Simulation summary

interstitial Si near the interface of SiO2 on Si3N4, 6.6 Å into the amorphous Si3N4 from interface 2, bonded to 4 N at charge +4, bonded to 1 H + 2 N + 1 Si at charge -2
functional: DFT-HSE06
remark: one site in one model; a metastable level; includes a wider rearrangement of the stack; the defect moves or rebonds away from this site; not converged with the cell's size; its depth differs with its charge; this method missed its lab check; includes rebonding
optical (vertical) transition level ε_opt(-1→-2) with respect to the valence band maximum of amorphous Si3N4: 4.44 eV
Franck-Condon relaxation energy in charge state -2 after the vertical transition from -1: 1.40 eV
optical (vertical) transition level ε_opt(-2→-1) with respect to the valence band maximum of amorphous Si3N4: 0.93 eV
Franck-Condon relaxation energy in charge state -1 after the vertical transition from -2: 2.10 eV
ΔQ (-1/-2): 2.3 amu^½ Å